{"formula": "Ni3Ge", "sg": "Pmmn", "xc": "r2SCAN", "unscreened plasma energy of the conduction electrons [eV]": 4.64, "minimum principal-axis bare plasma energy ħω_p,min [eV]": 4.16, "energy of the lowest-lying plasmon [eV]": 18.53, "−Re(ε)/Im(ε) at a wavelength of 633 nm": 0.34, "percentage of solar radiation absorbed by an opaque slab [%]": 38, "visible light transmission (VLT) through a 10 nm film [%]": 29}
{"formula": "NaAcW₂O₈", "sg": "I4̄, #82", "xc": "r2SCAN", "formation energy relative to the convex hull [meV atom⁻¹]": 0.0, "atomization energy per atom [eV atom⁻¹]": 6.36, "density [g/cc]": 7.05, "formation energy E_f calculated with spin–orbit coupling (SOC) [eV atom⁻¹]": -2.749}
{"formula": "C₁₁H₁₀O₂", "sg": "P1̄, #2", "xc": "r2SCAN+rVV10", "effective mass of electrons (14° from the normal to the a–c plane) [mₑ]": 6.4, "electron m* at 5° relative to the a axis [mₑ]": 22, "electron effective mass perpendicular to the ab plane [mₑ]": 27}
{"formula": "SrNi₂Sn₂O₇", "sg": "I4/mmm, #139", "xc": "HSE06", "calculated E_g^dir [eV]": 3.25, "calculated band-gap energy (incl. SOC) [eV]": 3.25}
{"formula": "Sc4S", "sg": "R-3m", "xc": "r2SCAN", "average Bader volume per Sc atom [Å3]": 22.7, "average Bader volume per S atom [Å3]": 23.3}
{"formula": "TaVPt₂", "sg": "P4/mmm, #123", "xc": "r2SCAN", "energy width ΔE of the hyperbolic window [eV]": 0.00, "mean interband ε″ (800–2500 nm)": 40}
{"formula": "C₁₄H₂₀CoN₈O₈", "sg": "P1̄, #2", "xc": "r2SCAN+rVV10 shifted to the HSE06 gap", "calculated absorption onset relative to the band gap [eV]": 0.05, "threshold energy for direct absorption of 10 per micrometer [eV]": 4.51, "linear absorption coefficient (direct transitions, 589 nm) [per μm]": 0.00, "ideal solar cell efficiency for a 0.5 μm thick absorber with direct absorption only [%]": 7.5}
{"formula": "Ba2YMoO6", "sg": "I4/mmm", "xc": "r2SCAN+U", "valence-band hole effective mass within the ab plane [mₑ]": 4.7, "c-axis hole mass m_h,c [mₑ]": 34}